HSE06 on r2SCAN geometries predicts that an O atom (bonded to 3 In; 2.94 Å from the defect) at an O vacancy (charge 0; the missing O was bonded to 3 In and 1 Zn; nearest metals Zn at 1.7 Å, In at 1.8 Å, In at 2.6 Å, In at 3.1 Å and In at 3.3 Å) in amorphous InGaZnO4 (cooled at 3 K/ps) (remark: such values missed their lab check; a learned potential made the glass) has a quadrupole coupling C_Q of ¹⁷O of 3.93 MHz.